Simulation summary

r²SCAN gives K3RuO4F (I4/mcm) an electron occupation of the 2p subshell per fluorine atom of 5.8 and a centroid of the occupied F 2p PDOS (E_VBM = 0) of -2.54 eV.

r²SCAN gives Ti4V3Co5 (Amm2) an electron occupation of the 3d subshell per titanium atom of 2.9, a centre of gravity of the occupied Ti 3d states with respect to the Fermi energy of -1.82 eV, an electron occupation of the 3d subshell per vanadium atom of 4.0, a centre of gravity of the occupied V 3d states with respect to the Fermi energy of -2.04 eV, an electron occupation of the 3d subshell per cobalt atom of 7.9 and a centre of gravity of the occupied Co 3d states with respect to the Fermi energy of -2.26 eV.

r²SCAN predicts that SrCaGa2Sn2 (P63/mmc) has an electron occupation of the 5p subshell per tin atom of 3.3 and a centre of gravity of the occupied Sn 5p states with respect to the Fermi energy of -2.76 eV.

r²SCAN predicts that VW2Mo3 (Cmmm) has an electron occupation of the 3d subshell per vanadium atom of 3.8, a centre of gravity of the occupied V 3d states with respect to the Fermi energy of -1.94 eV, an electron occupation of the 5d subshell per tungsten atom of 4.9, a centre of gravity of the occupied W 5d states with respect to the Fermi energy of -2.82 eV, an electron occupation of the 4d subshell per molybdenum atom of 5.2 and a centre of gravity of the occupied Mo 4d states with respect to the Fermi energy of -2.85 eV.

r²SCAN gives Ba8PdAu2 (C2/m) an electron occupation of the 5p subshell per barium atom of 6.0, a centre of gravity of the occupied Ba 5p states with respect to the Fermi energy of -14.62 eV, an electron occupation of the 4d subshell per palladium atom of 9.7, a centre of gravity of the occupied Pd 4d states with respect to the Fermi energy of -3.10 eV, an electron occupation of the 5d subshell per gold atom of 9.8 and a centre of gravity of the occupied Au 5d states with respect to the Fermi energy of -4.74 eV.

r2SCAN+rVV10 gives Tl2CeBiS4 (P2/m) an electron occupation of the 6s subshell per bismuth atom of 2.0, a centroid of the occupied Bi 6s PDOS (E_VBM = 0) of -11.14 eV, an electron occupation of the 6p subshell per bismuth atom of 2.1, an electron occupation of the 3p subshell per sulfur atom of 4.6 and a centroid of the occupied S 3p PDOS (E_VBM = 0) of -3.28 eV.

r2SCAN+U predicts that Ga2V2O7 (C2/c) has an electron occupation of the 2p subshell per oxygen atom of 4.9 and a centroid of the occupied O 2p PDOS (E_VBM = 0) of -4.58 eV.

r²SCAN predicts that Ca3Ag4Zn4 (C2/m) has an electron occupation of the 4d subshell per silver atom of 9.9, a centre of gravity of the occupied Ag 4d states with respect to the Fermi energy of -5.20 eV, an electron occupation of the 3d subshell per zinc atom of 10 and a centre of gravity of the occupied Zn 3d states with respect to the Fermi energy of -7.48 eV.